Computed values

r2SCAN+rVV10 gives the reaction Mo(CO)6 → Mo(CO)5* + CO* at a full inhibitor layer of HCOOH (bound by HCOOH → CHO2* + ½ H2; 7.2 per nm²) on bare Mo(110) slab (1.54 nm² periodic slab model) (remark: the inhibitors move aside, over an unknown barrier) a Bader charge of the reacting C atom at the transition state of 0.67 e.
r2SCAN+rVV10 predicts that the reaction Hf(NMe2)4 → C8H23HfN4* + H* (by C-H scission, on the surface's metal atoms; Hf(NMe2)4 = tetrakis(dimethylamido)hafnium) at a full inhibitor layer of pyridine (bound by pyridine → C5H4N* + ½ H2; 4.5 per nm²), less one molecule per cell, on TiN(100) (clean surface) (1.78 nm² periodic slab model) has a Bader charge of the reacting C atom at the transition state of 0.15 e and a Bader charge of the reacting H atom at the transition state of -0.27 e.
r2SCAN+rVV10 gives the reaction [CH2O3S]H* + RuO4 → [CH2O3S]ORuO2(OH)* at a full inhibitor layer of methanesulfonic acid (bound by MeSO3H → CH3SO3* + ½ H2; 5.4 per nm²) on bare Cu(111) slab (1.48 nm² periodic slab model) (remark: an unconfirmed saddle; the reference layer relaxed to a lower form) a Bader charge of the reacting C atom at the transition state of -0.28 e and a Bader charge of the reacting H atom at the transition state of 0.50 e.
r2SCAN+rVV10 gives the reaction RuCp2 → C10H9Ru* + H* (dissociative adsorption) on uncovered Ru(0001) surface (1.01 nm² simulation cell) a Bader charge of the reacting C atom at the transition state of -0.32 e and a Bader charge of the reacting H atom at the transition state of 0.01 e.
r2SCAN+rVV10 predicts that the reaction Hf(NMe2)4 → C8H23HfN4* + H* (by C-H scission; Hf(NMe2)4 = tetrakis(dimethylamido)hafnium) at a full inhibitor layer of iodoethane (bound by EtI → C2H4* + I* + ½ H2; 2.7 per nm²) on bare W(110) (1.48 nm² cell) (remark: the inhibitors move aside, over an unknown barrier) has a Bader charge of the reacting C atom at the transition state of 0.52 e and a Bader charge of the reacting H atom at the transition state of -0.32 e.